Calculated properties

YInGaScN4 (space group Pm) / r2SCAN / mean distance from the Y site to its 4 nearest neighbours 2.226 Å